Simulation summary

Ag1 Ba2 F1 O2 (R-3m, No. 166) / LDA+U / cell volume per atom: 21 A^3/atom
B3 BeTe / LDA / cell volume per atom: 22 A^3/atom